First-principles data

Formula	Case	Functional	Result
w-aluminium nitride	Zr-Hf pair (ZrAl–HfAl), charge state -1, total spin 1/2, point group approx. Cs	PBEsol on HSE06 geometries	net spin on all the Al atoms 0.23 electrons; net spin on all the Hf atoms 0.18 electrons; net spin on all the N atoms 0.29 electrons; net spin on all the Zr atoms 0.31 electrons
α-aluminum(III) oxide	Hg-on-Al substitution (HgAl), charge state +1, total spin 1, approximate point group C3	HSE06	net spin on all the Al atoms -0.02 electrons; net spin on all the Hg atoms 0.42 electrons; net spin on all the O atoms 1.60 electrons